First-principles data

| compound | symmetry | theory | result |
|---|---|---|---|
| Ba₃P₂F₄ | #20 | r2SCAN meta-GGA | shear modulus 19 GPa; Young's modulus 51 GPa |
| AlWO₅ | #113 | r²SCAN+rVV10 | energy of formation -2.4 eV/atom |
| Y2AlO4 | I4/mmm | r2SCAN meta-GGA | shear modulus 102.5 GPa; Young's modulus 260 GPa |
| MnRu₂Se₅ | #36 | r²SCAN+rVV10 | largest atomic moment 4.15 μB; magnetisation 0.00 T; size of the spin polarisation at Fermi level 0.00 %; lead of parallel spins over the best other order -217 meV per magnetic atom |